First-principles data

We ran SCAN+rVV10 on the (11$\bar{2}$0) surface of ordered Mg$_{0.25}$Hg$_{0.25}$Zn$_{0.5}$Te (space group #156) (11.0 Å thick layer) (remark: doubtful: it includes the strain energy of another functional's geometry) and found that its surface energy is 0.30 J m-2.
We ran LDA on the (010) surface of ZrPt4Pd (space group Cmcm) (11.9 Å film) (remark: doubtful: it includes the strain energy of another functional's geometry) and found that its surface energy is 2.80 J m-2.
When the (10-10) surface of W3Mo3Al2 (space group R32) (6.0 Å film) is calculated with r²SCAN, the surface energy is 3.16 J m-2.
When the (11-20) surface of RbScTe2 (space group R-3m) (8.5 Å film) is calculated with r²SCAN, the surface energy is 0.35 J m-2.
When the (11$\bar{2}$0) surface of BaIr (space group #194) (10.5 Å thick layer) is calculated with r²SCAN (remark: doubtful), the surface energy is 0.78 J m-2.
When the (10$\bar{1}$0) surface of ZrCuAl (space group #189) (17.0 Å thick layer) is calculated with r²SCAN, the surface energy is 2.18 J m-2.
We ran BEEF-vdW on the (110) surface of PdAu$_3$Al (space group #12) (11.4 Å thick layer) (remark: doubtful: it includes the strain energy of another functional's geometry) and found that its surface energy is 1.06 J m-2.
We ran PET-OMat-S (machine-learned potential) on the (110) surface of CoNiSi (space group #62) (8.8 Å thick layer) and found that its surface energy is 2.31 J m-2.